Calculated properties

At the GGA-PBEsol level, the (100) surface of Ag2Al (space group C2/m) (19.8 Å film) shows a work function of 4.35 eV. According to mBEEF, the (10-10) surface of NiAs-type NbS (space group P63/mmc) (11.3 Å film) has a work function of 4.09 eV. At the r²SCAN level, the (010) surface of monoclinic Zr3Zn4In2 (space group C2/m) (t_film = 6.6 Å) shows a work function of 4.47 eV. At the r²SCAN level, the (101) surface of tetragonal FeCo3Ga2 (space group P4/mmm) (t_film = 10.8 Å) shows a work function of 4.26 eV. At the r²SCAN level, the (101) surface of tetragonal AuAg2S2 (space group I4/mmm) (t_film = 3.6 Å) shows a work function of 5.91 eV. At the HSE level, a (110) film of Mn2CoZn (≈8 Å thick, Zn → Hg substitution at the outermost Zn sites) (remark: doubtful) shows a work function of 4.32 eV. According to HSE12s, the (101) surface of tetragonal Sr2Ag (space group I4/mcm) (t_film = 15.8 Å) has a work function of 2.56 eV. At the r²SCAN+SOC level, the (100) surface of orthorhombic CaRhBi (space group Pnma) (t_film = 10.9 Å) shows a work function of 3.95 eV. According to GGA-PBEsol, the (100) surface of W6Mo (space group Fmmm) (7.9 Å film) has a work function of 4.41 eV. According to HSE, a (010) film of ScHf5C6 (~10 Å thick ({110} of the parent cubic lattice)) has a work function of 3.73 eV. At the r²SCAN level, the (100) surface of tetragonal SrNbIr (space group P4/nmm) (t_film = 6.8 Å) shows a work function of 3.25 eV. At the r²SCAN level, the (110) surface of orthorhombic FeCo4Pt5 (space group Pmmm) (t_film = 6.5 Å) shows a work function of 5.00 eV. At the GGA-PBEsol level, a (100) film of MgHfBi (about 11 Å thick ({110} on the underlying tetragonal axes)) shows a work function of 3.96 eV. At the r²SCAN+rVV10 level, the (100) surface of orthorhombic ZrCoGe (space group Pnma) (t_film = 13.0 Å) shows a work function of 4.77 eV. At the r²SCAN level, the (110) surface of tetragonal Ru3Ir2NiAl2 (space group P4/mmm) (t_film = 9.6 Å) shows a work function of 5.01 eV. According to optB88-vdW, the (10-10) surface of trigonal BaMgAu2Zn2 (space group P-3m1) (t_film = 15.6 Å) has a work function of 4.08 eV. At the HSE level, a (110) film of Ta2AuAl (thickness: approx. 8 Å) shows a work function of 4.48 eV. According to r²SCAN, the (100) surface of orthorhombic SrMgGe (space group Pnma) (t_film = 3.9 Å) (remark: doubtful) has a work function of 3.01 eV. At the r²SCAN level, the (001) surface of tetragonal Au5Sn4 (space group I4/m) (t_film = 8.1 Å) shows a work function of 4.49 eV. According to DFT-LDA, the (001) surface of tetragonal Hf2CoN2 (space group I4/mmm) (t_film = 5.8 Å) has a work function of 3.28 eV. At the GGA-PBEsol level, the (100) surface of Hf2CrSi2 (space group P4/mbm) (16.0 Å film) shows a work function of 3.87 eV. According to GGA-PBEsol, the (010) surface of Hf2TiN (space group Immm) (4.1 Å film) has a work function of 3.38 eV. According to HISS, the (010) surface of monoclinic Fe2AgS3 (space group P2_1/c) (t_film = 9.2 Å) (remark: doubtful: this k-mesh is coarse for a metal) has a work function of 6.15 eV. At the r²SCAN level, the (101) surface of tetragonal triuranium silicide (t_film = 7.3 Å) shows a work function of 3.35 eV. According to GGA-PBEsol, the (11-20) surface of rhombohedral Ru2Co2NiAl5 (space group R-3m) (t_film = 4.1 Å) has a work function of 4.72 eV. At the mBEEF level, the (100) surface of SrCoSi (space group P4/nmm) (5.8 Å film) shows a work function of 2.75 eV. At the SOGGA level, the (10-10) surface of Ta2W9Mo (space group P-3m1) (11.6 Å film) shows a work function of 4.17 eV. At the HSE level, the (110) surface of tetragonal Ti4TaRu5 (space group P4/mmm) (t_film = 4.3 Å) shows a work function of 4.43 eV. At the r²SCAN+rVV10 level, the (100) surface of monoclinic V3Co7 (space group C2/m) (t_film = 6.2 Å) (remark: doubtful) shows a work function of 4.15 eV. At the TM level, the (111) surface of L12 Pt3In (space group Pm-3m) (t_film = 4.6 Å) shows a work function of 4.96 eV. At the GGA-PBEsol level, a (100) film of SrPd2InSn (~9 Å thick, indexed on the ordered crystal's axes, outermost Sn replaced by Ge) shows a work function of 3.73 eV. According to GGA-PBEsol, a (10-10) film of CaAg2In (~8 Å thick, indexed on the ordered crystal's axes, outermost Ag replaced by Cu) has a work function of 3.24 eV.